Computed values

## MgCu₂Al₅ in Immm
DFT-r2SCAN results
ρ × λ (worst axis): 15.1 ×10⁻¹⁶ Ω m²

## NaLu(CO₃)₂ in C2/c
DFT-r2SCAN results
energy above the hull (EAH): 0.0 meV atom⁻¹
cohesive energy: 6.02 eV per atom
density: 4.37 g/cm³

## LaAu₆Ga₄ in P6̄m2
DFT-r2SCAN results
density of electronic states at ε_F: 0.35 per eV per atom

## CaBi in P63/mmc
r2SCAN+rVV10 results
volume-normalised absorption cross-section of a small spherical particle in water over 400–700 nm: 17 μm²/μm³
volume-normalised absorption cross-section of a small spherical particle in water over 700–1350 nm: 0.54 μm²/μm³